Computed values

With PBEsol, we obtain for tetragonal TmAgSe₂ (P-42₁m, #113) a calculated density of 7.766 g/cm³, a mean NN distance of 2.699 Å, a length of lattice vector a of 6.672 Å, a unit cell dimension c of 4.176 Å and an average nearest-neighbor distance at the 5-coordinate Se site of 2.763 Å. Experiment gives TmAgSe2 (orthorhombic, AgErSe2 type, P212121) a density of 7.35 g/cm³ (X-ray density).
With r²SCAN+D3(BJ), we obtain for rhombohedral CdNS₃ (R-3, #148) a calculated density of 4.061 g/cm³, a mean NN distance of 1.884 Å, a length of lattice vector a of 5.795 Å, a unit cell dimension c of 18.78 Å and a nearest-neighbor distance averaged over S atoms of 1.700 Å.
With r2SCAN, we obtain for SrPdAg4 (P-6m2) a calculated density of 8.313 g/cm³, a mean NN distance of 2.870 Å, a length of lattice vector a of 5.613 Å, a unit cell dimension c of 4.580 Å and an average first-shell bond length around the Ag site of 2.807 Å.
Calculations on tetragonal CaRhSi₅ (P4/mmm, #123) with PBEsol yield a calculated density of 4.125 g/cm³, a mean NN distance of 2.577 Å, a length of lattice vector a of 4.148 Å, a unit cell dimension c of 6.631 Å and an average first-shell bond length around the Si site of 2.821 Å.
With r2SCAN, we obtain for hexagonal PtIn (P6₃/mmc, #194) a calculated density of 12.65 g/cm³, a mean NN distance of 2.750 Å, a length of lattice vector a of 4.108 Å, a unit cell dimension c of 5.570 Å and an average nearest-neighbor distance at the 6-coordinate In site of 2.750 Å.
Calculations on orthorhombic Al₅Bi₃Se₃ (Pmm2, #25) with HSE06 yield a calculated density of 5.009 g/cm³, a mean NN distance of 2.496 Å, a length of lattice vector a of 4.234 Å, a b of 12.69 Å, a unit cell dimension c of 6.164 Å and an average distance between Bi and its 4 nearest neighbours of 2.713 Å.
With HSE06, we obtain for triclinic Zn₂Hg₂SeS₃ (P1, #1) a calculated density of 6.235 g/cm³, a mean NN distance of 2.391 Å, a length of lattice vector a of 3.919 Å, a b of 6.403 Å, a unit cell dimension c of 7.644 Å and an average nearest-neighbor distance at the 4-coordinate Hg site of 2.698 Å.
Calculations on cubic ScZrNi₂ (Fm-3m, #225) with PBEsol yield a calculated density of 6.759 g/cm³, a mean NN distance of 2.725 Å, a length of lattice vector a of 6.293 Å and an average nearest-neighbor distance at the 8-coordinate Ni site of 2.725 Å.